Calculated properties

With HSE06 ΔSCF on r²SCAN+rVV10 geometries, we obtain for a Si atom (bonded to O and 3 C) of intact adsorbed SiMe3(OH) on amorphous HfO2 bearing 6.7 OH groups per square nanometer (at a coverage of 0.84/nm²) (remark: not checked against measurements; one small patch, and a learned potential made the glass) a core-level Si 2p3/2 binding-energy shift (relative to Si bonded to O and 3 C in gaseous SiMe3(OH)) of -0.68 eV.
With r²SCAN ΔSCF on r²SCAN+rVV10 geometries, we obtain for a Si atom (in C2H8NSi; bonded to 2 H and N, and to N of the surface) of reacted SiH3(NMe2) (split into C2H8NSi (on Al and N) and H (on Al)) on bare AlN(10-10) (coverage 1.08 per nm²) (remark: not checked against measurements; other products may be lower) a core-level Si 2p3/2 binding-energy shift (relative to Si bonded to 3 H and N in gaseous SiH3(NMe2)) of -0.33 eV, an initial-state part of the Si 2p3/2 shift (relative to Si bonded to 3 H and N in gaseous SiH3(NMe2)) of 1.15 eV and a final-state (screening) part of the Si 2p3/2 shift (relative to Si bonded to 3 H and N in gaseous SiH3(NMe2)) of -1.48 eV.
Calculations on a Si atom (in H2ISi; bonded to 2 H and I, and to O of the surface) of reacted SiH2I2 (split into H2ISi (on O and Ti) and I (on Ti)) on clean (101) face of TiO2 in the anatase structure (at a coverage of 0.86/nm²) with HSE06 ΔSCF on r²SCAN+rVV10 geometries (remark: not checked against measurements; other products may be lower) yield a core-level Si 2p3/2 binding-energy shift (relative to Si bonded to 2 H and 2 I in gaseous SiH2I2) of -0.93 eV.
With PBEsol ΔSCF on r²SCAN+rVV10 geometries, we obtain for a Si atom (in C2H7NSi; bonded to H and N, and to 2 O of the surface) of the adsorbed product of the step O-H* + O-SiH(NMe2)2* → (O)2SiH(NMe2)* + HNMe2 (earlier: SiH(NMe2)3 binds at O-H and loses NMe2 as HNMe2) on hydroxylated α-Al2O3(0001), with 15.3 bridging OH per nm² (coverage 0.73 per nm²) (remark: not checked against measurements; the product may have lower forms) a core-level Si 2p3/2 binding-energy shift (relative to Si bonded to H and 3 N in gaseous SiH(NMe2)3) of -0.60 eV.
Calculations on a Si atom (in Cl5Si2; bonded to 2 Cl and Si, and to Al of the surface) of reacted Si2Cl6 (split into Cl5Si2 (on Al) and Cl (on Al)) on adsorbate-free Al (111) facet (at a coverage of 0.91/nm²) with r²SCAN ΔSCF on r²SCAN+rVV10 geometries (remark: not checked against measurements; other products may be lower) yield a core-level Si 2p3/2 binding-energy shift (relative to Si bonded to 3 Cl and Si in gaseous Si2Cl6, after adding the adsorbate-free surface's work function) of -4.07 eV, an initial-state part of the Si 2p3/2 shift (relative to Si bonded to 3 Cl and Si in gaseous Si2Cl6, after adding the adsorbate-free surface's work function) of -1.59 eV and a final-state (screening) part of the Si 2p3/2 shift (relative to Si bonded to 3 Cl and Si in gaseous Si2Cl6, after adding the adsorbate-free surface's work function) of -2.48 eV.
With r²SCAN ΔSCF on r²SCAN+rVV10 geometries, we obtain for a Si atom (in C6H18N3Si; bonded to 3 N, and to Pt of the surface) of reacted SiH(NMe2)3 (split into C6H18N3Si (on Pt) and H (on Pt)) on adsorbate-free Pt (111) facet (at a coverage of 0.94/nm²) (remark: not checked against measurements; other products may be lower) a core-level Si 2p3/2 binding-energy shift (relative to Si bonded to H and 3 N in gaseous SiH(NMe2)3, after adding the adsorbate-free surface's work function) of 0.67 eV, an initial-state part of the Si 2p3/2 shift (relative to Si bonded to H and 3 N in gaseous SiH(NMe2)3, after adding the adsorbate-free surface's work function) of 3.24 eV and a final-state (screening) part of the Si 2p3/2 shift (relative to Si bonded to H and 3 N in gaseous SiH(NMe2)3, after adding the adsorbate-free surface's work function) of -2.57 eV.
With RPBE ΔSCF on r²SCAN+rVV10 geometries, we obtain for a Si atom (bonded to 2 H and 2 N) of intact adsorbed SiH2(NHtBu)2 on 0.25 ML O(hcp)/Ru(0001)-(2×2) (at a coverage of 0.57/nm²) (remark: not checked against measurements; at best metastable, as a reacted form is lower) a core-level Si 2p3/2 binding-energy shift (relative to Si bonded to 2 H and 2 N in gaseous SiH2(NHtBu)2, after adding the adsorbate-free surface's work function) of -0.40 eV.
With r²SCAN ΔSCF on r²SCAN+rVV10 geometries, we obtain for a Si atom (in Br2Si; bonded to 2 Br, and to 2 Si and 2 Ti of the surface) of reacted SiBr4 (split into Br2Si (on Si and Ti) and 2 × Br (on Ti)) on bare TiSi2 (001) substrate (C54 phase) (at a coverage of 0.64/nm²) (remark: not checked against measurements; the thin slab distorts; the surface is metastable, as it has a lower form; other products may be lower) a core-level Si 2p3/2 binding-energy shift (relative to Si bonded to 4 Br in gaseous SiBr4, after adding the adsorbate-free surface's work function) of -5.75 eV, an initial-state part of the Si 2p3/2 shift (relative to Si bonded to 4 Br in gaseous SiBr4, after adding the adsorbate-free surface's work function) of -2.65 eV and a final-state (screening) part of the Si 2p3/2 shift (relative to Si bonded to 4 Br in gaseous SiBr4, after adding the adsorbate-free surface's work function) of -3.10 eV.
Calculations on a Si atom (bonded to 2 H and 2 N, and to 2 Ni of the surface) of intact adsorbed SiH2(NHtBu)2 on bare NiSi(010), in the setting Pnma, whose b is the shortest axis (coverage 0.44 per nm²) with RPBE ΔSCF on r²SCAN+rVV10 geometries (remark: not checked against measurements; the thin slab distorts; the surface is metastable, as it has a lower form) yield a core-level Si 2p3/2 binding-energy shift (relative to Si bonded to 2 H and 2 N in gaseous SiH2(NHtBu)2, after adding the adsorbate-free surface's work function) of -0.45 eV.
With PBEsol ΔSCF on r²SCAN+rVV10 geometries, we obtain for a Si atom (in C4H12NSi; bonded to 2 H and N, and to O of the surface) of the adsorbed product of the step O-H* + SiH2(NEt2)2 → O-SiH2(NEt2)* + HNEt2 on hydroxylated wurtzite ZnO(10-10) slab with surface densities of 3.0 terminal OH, 3.0 bridging OH and 3.0 H2O per nm² (at a coverage of 0.75/nm²) (remark: not checked against measurements; the product may have lower forms) a core-level Si 2p3/2 binding-energy shift (relative to Si bonded to 2 H and 2 N in gaseous SiH2(NEt2)2) of -0.75 eV.
Calculations on a Si atom (in C5H16NSi, which has no bond to the surface; bonded to 3 C and N) of reacted SiMe3(NMe2) (turned into C5H16NSi (with H from the slab, with no bond to the surface)) on zinc-blende ZnS(110) with mixed molecular and dissociated H2S, one per top Zn, one third as SH and H (at a coverage of 0.82/nm²) with HSE06 ΔSCF on r²SCAN+rVV10 geometries (remark: not checked against measurements; the surface is metastable, as it has a lower form; other products may be lower) yield a core-level Si 2p3/2 binding-energy shift (relative to Si bonded to N and 3 C in gaseous SiMe3(NMe2)) of 1.35 eV.
With PBEsol ΔSCF on r²SCAN+rVV10 geometries, we obtain for a Si atom (bonded to 2 H and 2 N, and to N of the surface) of intact adsorbed SiH2(NEt2)2 on clean (0001) surface of β-Si3N4 (at a coverage of 0.67/nm²) (remark: not checked against measurements; the surface is metastable, as it has a lower form; partly dissociated, with a bond stretched by over 18%; at best metastable, as a reacted form is lower) a core-level Si 2p3/2 binding-energy shift (relative to Si bonded to 2 H and 2 N in gaseous SiH2(NEt2)2) of 0.61 eV.
Calculations on a Si atom (in C4H10NSi; bonded to N, and to 3 Rh of the surface) of reacted SiH3(NEt2) (split into C4H10NSi (on Rh) and 3 × H (on Rh)) on adsorbate-free Rh (111) facet (at a coverage of 1.01/nm²) with r²SCAN ΔSCF on r²SCAN+rVV10 geometries (remark: not checked against measurements; other products may be lower) yield a core-level Si 2p3/2 binding-energy shift (relative to Si bonded to 3 H and N in gaseous SiH3(NEt2), after adding the adsorbate-free surface's work function) of -2.07 eV, an initial-state part of the Si 2p3/2 shift (relative to Si bonded to 3 H and N in gaseous SiH3(NEt2), after adding the adsorbate-free surface's work function) of 1.40 eV and a final-state (screening) part of the Si 2p3/2 shift (relative to Si bonded to 3 H and N in gaseous SiH3(NEt2), after adding the adsorbate-free surface's work function) of -3.47 eV.
With RPBE ΔSCF on r²SCAN+rVV10 geometries, we obtain for a Si atom (in ClSi; bonded to Cl, and to 4 W of the surface) of reacted SiCl2 (split into ClSi (on W) and Cl (on W)) on adsorbate-free W (110) facet (at a coverage of 0.88/nm²) (remark: not checked against measurements; other products may be lower) a core-level Si 2p3/2 binding-energy shift (relative to Si bonded to 2 Cl in gaseous SiCl2, after adding the adsorbate-free surface's work function) of -5.05 eV.
Calculations on a Si atom (in I2Si; bonded to 2 I, and to Co and Si of the surface) of reacted SiI4 (split into I2Si (on Co and Si) and 2 × I (on Co and Si)) on pristine CoSi2(111) terminated by a complete Si–Co–Si triple layer (at a coverage of 0.91/nm²) with RPBE ΔSCF on r²SCAN+rVV10 geometries (remark: not checked against measurements; other products may be lower) yield a core-level Si 2p3/2 binding-energy shift (relative to Si bonded to 4 I in gaseous SiI4, after adding the adsorbate-free surface's work function) of -3.32 eV.
With RPBE ΔSCF on r²SCAN+rVV10 geometries, we obtain for a Si atom (in C4H12N2Si; bonded to 2 N, and to 2 Ir of the surface) of reacted SiH2(NMe2)2 (split into C4H12N2Si (on Ir) and 2 × H (on Ir)) on bare Ir(111) (coverage 0.98 per nm²) (remark: not checked against measurements; other products may be lower) a core-level Si 2p3/2 binding-energy shift (relative to Si bonded to 2 H and 2 N in gaseous SiH2(NMe2)2, after adding the adsorbate-free surface's work function) of -0.93 eV.
Calculations on a Si atom (bonded to 4 O, and to N of the surface) of intact adsorbed Si(OEt)4 on clean (100)-oriented TiN surface (at a coverage of 0.86/nm²) with RPBE ΔSCF on r²SCAN+rVV10 geometries (remark: not checked against measurements; the hole is probably overscreened in this small cell) yield a core-level Si 2p3/2 binding-energy shift (relative to Si bonded to 4 O in gaseous Si(OEt)4, after adding the adsorbate-free surface's work function) of -1.77 eV.
With r²SCAN ΔSCF on r²SCAN+rVV10 geometries, we obtain for a Si atom (in C3H9Si; bonded to 3 C, and to F of the surface) of reacted SiMe3Cl (split into C3H9FSi (with F from the slab, with no bond to the surface) and Cl (on Ga)) on GaN(10-10), with one F on each top Ga and one H on each top N (at a coverage of 1.01/nm²) (remark: not checked against measurements; other products may be lower) a core-level Si 2p3/2 binding-energy shift (relative to Si bonded to 3 C and Cl in gaseous SiMe3Cl) of 0.09 eV, an initial-state part of the Si 2p3/2 shift (relative to Si bonded to 3 C and Cl in gaseous SiMe3Cl) of 0.76 eV and a final-state (screening) part of the Si 2p3/2 shift (relative to Si bonded to 3 C and Cl in gaseous SiMe3Cl) of -0.67 eV.
Calculations on a Si atom (in SiH3; bonded to 3 H, and to O of the surface) of the adsorbed product of the step O-H* + SiH3(NiPr2) → O-SiH3* + HNiPr2 on hydroxylated rutile SnO2(110), 4.7 OH_t and 4.7 OH_b per nm² (at a coverage of 0.78/nm²) with r²SCAN ΔSCF on r²SCAN+rVV10 geometries (remark: not checked against measurements; the product may have lower forms) yield a core-level Si 2p3/2 binding-energy shift (relative to Si bonded to 3 H and N in gaseous SiH3(NiPr2)) of -0.30 eV, an initial-state part of the Si 2p3/2 shift (relative to Si bonded to 3 H and N in gaseous SiH3(NiPr2)) of 0.47 eV and a final-state (screening) part of the Si 2p3/2 shift (relative to Si bonded to 3 H and N in gaseous SiH3(NiPr2)) of -0.77 eV.
With HSE06 ΔSCF on r²SCAN+rVV10 geometries, we obtain for a Si atom (in a molecule with no bond to the surface; bonded to N and 3 C; one of 2 alike) of intact adsorbed SiMe3(NHSiMe3) on dimerized Si(100) (2×1) fully covered by OH/H pairs, one per dimer, with the OH groups in line along one side of the row (at a coverage of 0.85/nm²) (remark: not checked against measurements; the surface is metastable, as it has a lower form) a core-level Si 2p3/2 binding-energy shift (relative to Si bonded to N and 3 C in gaseous SiMe3(NHSiMe3)) of -0.81 eV.
With PBEsol ΔSCF on r²SCAN+rVV10 geometries, we obtain for a Si atom (in Cl5Si2; bonded to 3 Cl and Si) of the adsorbed product of the step O-H* + Si2Cl6 → O-Si(SiCl3)Cl2* + HCl (SiCl3 = trichlorosilyl) on Si0.5Ge0.5(100) with all dimers as OH–Si–Ge–H, alternating in orientation along the row (at a coverage of 0.82/nm²) (remark: not checked against measurements; one random arrangement of the alloy; the product may have lower forms) a core-level Si 2p3/2 binding-energy shift (relative to Si bonded to 3 Cl and Si in gaseous Si2Cl6) of -1.46 eV.
Calculations on a Si atom (bonded to 3 H and N, and to 2 Mo of the surface) of intact adsorbed SiH3(NMe2) on adsorbate-free Mo (110) facet (at a coverage of 0.89/nm²) with r²SCAN ΔSCF on r²SCAN+rVV10 geometries (remark: not checked against measurements; at best metastable, as a reacted form is lower) yield a core-level Si 2p3/2 binding-energy shift (relative to Si bonded to 3 H and N in gaseous SiH3(NMe2), after adding the adsorbate-free surface's work function) of -1.75 eV, an initial-state part of the Si 2p3/2 shift (relative to Si bonded to 3 H and N in gaseous SiH3(NMe2), after adding the adsorbate-free surface's work function) of 1.42 eV and a final-state (screening) part of the Si 2p3/2 shift (relative to Si bonded to 3 H and N in gaseous SiH3(NMe2), after adding the adsorbate-free surface's work function) of -3.17 eV.
With r²SCAN ΔSCF on r²SCAN+rVV10 geometries, we obtain for a Si atom (in Cl5Si2; bonded to 2 Cl and Si, and to 2 O of the surface) of the adsorbed product of the step O-H* + Si2Cl6 → O-Si(SiCl3)Cl2* + HCl (SiCl3 = trichlorosilyl) on hydroxylated bixbyite In2O3(111), with 3.4 bridging OH per nm² (coverage 0.56 per nm²) (remark: not checked against measurements; the product may have lower forms) a core-level Si 2p3/2 binding-energy shift (relative to Si bonded to 3 Cl and Si in gaseous Si2Cl6) of -2.56 eV, an initial-state part of the Si 2p3/2 shift (relative to Si bonded to 3 Cl and Si in gaseous Si2Cl6) of -1.51 eV and a final-state (screening) part of the Si 2p3/2 shift (relative to Si bonded to 3 Cl and Si in gaseous Si2Cl6) of -1.05 eV.
Calculations on a Si atom (bonded to 2 F) of gaseous silicon difluoride (SiF2) (single molecule in vacuum) with all-electron r²SCAN ΔSCF on r²SCAN+rVV10 geometries yield a core-level Si 2p3/2 binding-energy shift (relative to Si bonded to 4 H in gaseous SiH4) of 2.80 eV.